Simulation summary

Formula  System  Method  Remark  ¹⁷⁷Hf isotropic hyperfine parameter a_iso [MHz]  ¹⁷⁷Hf dipolar HFC A_dip (A∥ = A_iso + 2A_dip) [MHz]
monoclinic hafnium oxide  Y_Hf–Si_Hf pair, charge 0, spin 1/2, about C1 symmetry, nucleus: Hf with 7 O at 2.01 to 2.27 Å, 2.12 Å from the atom with the most spin  DD-PBE0 on HSE06 geometries  a lower, rearranged state exists; the isotropic part lacks core polarization  -21.2  0.78